Simulation summary

compound	space group	system	theory	remark	net spin moment of the cell [μB]	largest spin moment on one atom [μB]
potassium palladium nickel hydride (K2PdNiH6)	#164	substitutional aluminum impurity at the nickel site (AlNi), 1/6 substitution	HSE06	doubtful	1	0.315
barium bromide (BaBr2)	#157	neutral interstitial hydrogen atom (H_i), simulation box of 27 atoms	PBEsol	-	1	0.219
vanadium hafnium titanium oxide (V4HfTiO10)	#38	neutral oxygen vacancy defect (Va_O) (next to 2 Ti and 2 V), simulation box of 48 atoms	TASK	-	24	1.995
Ca2Al2O5	Ima2	Zr substituting for Al (4-fold site), 1 in 8	BEEF-vdW	-	0.999	0.362
Al2Ga3PAs4	#1	neutral aluminum-on-arsenic antisite defect (AlAs) (site 4 of 4), simulation box of 30 atoms	PBEsol	doubtful	0.121	0.016
BaBi2F12	P-1	neutral F vacancy (site 3 of 6), 30-atom cell	r2SCAN+rVV10	-	1	0.240
orthorhombic TiBaO3	-	substitutional ruthenium impurity at the titanium site (RuTi), 1/6 substitution	LDA	-	1.999	1.253
CdAg2SiSSe3	#8	substitutional antimony impurity at the cadmium site (SbCd), 1/4 substitution	optB88-vdW	doubtful	0.258	0.065
K2MgSnTe4	I-42m	neutral K vacancy, 32-atom cell	mBJ	doubtful: the moment doesn't fit the electron count, so bands are partly filled on this k-mesh	0.673	0.029
D019 Co3W	-	substitutional tin impurity at the tungsten site (SnW), 1/6 substitution	PBEsol	doubtful	1.602	0.126
Zn6S5Se	#8	neutral interstitial hydrogen atom (H_i), simulation box of 36 atoms	r2SCAN+D3(BJ)-ATM	-	1	0.154
MnNiSe2O8	P-3m1	neutral Mn-on-Se antisite, 36-atom cell	SCAN+rVV10	not the ground state	22	4.546
In6As5Sb	C2	neutral In-on-As antisite (site 4 of 5), 36-atom cell	PBEsol	doubtful	0.499	0.066
ReSTe	#119	substitutional cobalt impurity at the rhenium site (CoRe), 1/8 substitution	r²SCAN	doubtful: the moment doesn't fit the electron count, so bands are partly filled on this k-mesh	1.333	1.427
delafossite InAgO2	#166	substitutional rhenium impurity at the indium site (ReIn), 1/7 substitution	PBEsol	doubtful: the moment doesn't fit the electron count, so bands are partly filled on this k-mesh	2.96	1.578
Li2SiO3	#36	substitutional boron impurity at the silicon site (BSi), 1/6 substitution	LDA	-	1	0.440